Computed values

Within LDA on rescaled PBEsol geometries, the ledge along [010] on the (100)-oriented surface of tungsten [Im-3m, #229] (unreconstructed, one layer high, from the vicinal (901) surface with terraces 14.2 Å wide) (remark: rough, as it depends on the slab's thickness; such dipoles came out smaller than the few measured ones) is found to have a step dipole per period along the edge (positive values lower the work function) of 0.038 D. Within r2SCAN on HSE06 geometries, C on the Si site adjacent to F on the C site in 4H-silicon carbide (4H polytype, charge 0, spin 1/2, on the hexagonal site of Si and the quasi-cubic site of C, about Cs symmetry, nucleus: Si with 4 C at 1.87 to 2.00 Å, 3.22 Å from the atom with the most spin) is found to have a spin-up minus spin-down electron count in the atom's Voronoi cell of 0.042 electrons. The etch step (*Ge)(*Si)(*SiH)GeF + HF(g) + H2O(g) → (*Ge)(*SiH)GeF2 + *SiH + H2O(g) (HF breaking the Ge-Si back bond, with H2O as the proton's relay) on Si0.5Ge0.5(100)-(2×1), with one H on each dimer atom (at the Ge that starts bonded to F at 1.77, Si at 2.40, Si at 2.47 and Ge at 2.44 Å, whose 2.40 Å bond breaks, 1.22 nm² cell) was studied in r2SCAN+rVV10 (remark: its k-points omit Γ, so the gap may be too wide; one random arrangement of the alloy), where its theoretical thin-slab energy gap before the reaction step, taking surface states into account equals 1.65 eV, its theoretical thin-slab energy gap at the reaction saddle point, taking surface states into account equals 1.51 eV and its theoretical gap between the highest occupied and lowest unoccupied levels of the thin slab, surface states included, after the step and loss of any gaseous product equals 1.76 eV. Within ωB97M-V/SMD//B3LYP-D4, the aqueous cleavage of the Zn-Se bond of Zn(OH)(H2O)2-SeH (a cluster model of ZnSe) by H3PO4 (3 further explicit waters, etchant at 1 mol/L, a path on which the metal first binds the new group) (remark: this method missed its lab check; the metal has fewer neighbors than in many solids, so may react far more easily than its film; the metal may hold too few waters; ωB97M-V's barriers on metals are below measured ones) is found to have a Δ‡G at 25 °C (greatest increase from the reactants or any preceding local minimum) of 47.1 kJ/mol and a log10 k (Eyring, per bond, k in s⁻¹, 25 °C, 1 M etchant) of 4.5. Within ωB97M-V//r2SCAN+rVV10, the reaction Cu(SMe2)* + SMe2(g) → Cu(SMe2)2* at a top Cu atom (originally bonded to 3 Cl) on CuCl (110) (1.60 nm² cell) (remark: not checked against measurements; the whole slab distorted, so it may not be the real surface) is found to have a ΔE_rxn for the ligand-uptake step of -0.74 eV. Within HSE06 on r2SCAN geometries, an H atom (neighbours Ga at 1.69 Å (which has 2 O), In at 1.92 Å (4 O); nearest O at 2.55 and 2.61 Å) at an O vacancy with one H 2.8 Å away (charge -1; as H on metal; the missing O was bonded to 3 Ga; the metals nearest to the vacant site are Ga at 1.5 Å, Ga at 1.7 Å, Ga at 2.2 Å, Ga at 3.2 Å and Ga at 3.3 Å) in amorphous In-Ga oxide (In:Ga = 1:5) (remark: such values missed their lab check, which had only other elements; a learned potential made the glass; metals trap two of the electrons, and in HSE06 such forms are almost never as stable as charge +1) is found to have a ²H quadrupole coupling C_Q (eQV_zz/h) of 0.067 MHz and an asymmetry parameter of the nuclear quadrupole interaction of 0.34. an O-vacancy defect close to the Al2O3-on-GaAs(001) interface (GaAs termination: Ga) (0.1 Å into the amorphous Al2O3 from interface 1, the upper cation-terminated (001) face of GaAs against Al2O3) was studied in HISS (remark: one site in one model; one charge is only metastable; the same calculation in HSE06 missed its lab check), where its thermodynamic charge transition level ε(-1/-2) referenced to the GaAs valence band maximum equals 1.68 eV. Mn at an interstitial site in Bi3SbTe6 [R-3m, #166] (an ordered alloy) was studied in HSE06 (remark: this charge state isn't settled), where its shortest Mn–Te bond length, q = +2 equals 2.89 angstrom.